First-principles data

rhombohedral Na₃Y₃HfS₈ (No. 166) was studied in r2SCAN, where its effective mass of conduction electrons within the a–b plane equals 0.52 mₑ and its electron m* (∥ c) equals 1.9 mₑ.
BiMgF6 (P-31c) was studied in r2SCAN, where its effective mass of conduction electrons within the a–b plane equals 2.7 mₑ and its electron m* (∥ c) equals 1.3 mₑ.
rhombohedral BiZnO₃ (No. 146) was studied in r2SCAN, where its effective mass of conduction electrons within the a–b plane equals 1.5 mₑ and its electron m* (∥ c) equals 0.97 mₑ.
monoclinic Hg₂TeO₄ (No. 15) was studied in r2SCAN+rVV10, where its electron effective mass in a direction tilted 7 degrees from the a axis equals 0.29 mₑ, its electron effective mass along the b axis equals 0.71 mₑ and its me* at 7° from the ab-plane normal equals 0.86 mₑ.
monoclinic Tl₂Bi₂US₆ (No. 12) was studied in r2SCAN+rVV10, where its me* at 14° from the (100) plane normal equals 5.0 mₑ, its electron effective mass along a direction 14° from [001] equals 7.5 mₑ and its electron effective mass along the b axis equals 8.0 mₑ.
orthorhombic ScNbCo₂Sb₂ (No. 31) was studied in r2SCAN, where its electron m* (∥ c) equals 1.2 mₑ, its electron mass parallel to the a-axis equals 1.7 mₑ and its electron effective mass along the b axis equals 2.4 mₑ.
Sr2MnPaO6 (I4/mmm) was studied in r2SCAN+U, where its effective mass of conduction electrons within the a–b plane equals 1.6 mₑ.
monoclinic Hf₂Ir₂BiSb (No. 6) was studied in r2SCAN, where its electron effective mass along the b axis equals 0.11 mₑ and its electron effective mass perpendicular to that direction equals 0.12 mₑ.
triclinic C₄H₆N₂O₆ (No. 2) was studied in r2SCAN+rVV10, where its conduction-band effective mass at 8° from [011] equals 2.6 mₑ and its conduction-band effective mass at 20° from [11−1] equals 14 mₑ.
Within r2SCAN+U, rhombohedral Na₂LiMoCl₆ (No. 146) is found to have an effective mass of conduction electrons within the a–b plane of 6.4 mₑ and an electron m* (∥ c) of 2.5 mₑ.
BaSrMgS3 (Pnma) was studied in r2SCAN+rVV10, where its electron effective mass along the b axis equals 0.35 mₑ, its electron mass parallel to the a-axis equals 0.61 mₑ and its electron m* (∥ c) equals 0.77 mₑ.
orthorhombic KCu₂NbS₄ (No. 40) was studied in r2SCAN, where its electron mass parallel to the a-axis equals 1.4 mₑ, its electron m* (∥ c) equals 2.0 mₑ and its electron effective mass along the b axis equals 26 mₑ.